Computed values

tetragonal Cu$_5$Pd in P4/mmm was studied in r2SCAN, where its volume equals 12.1 Å3/atom.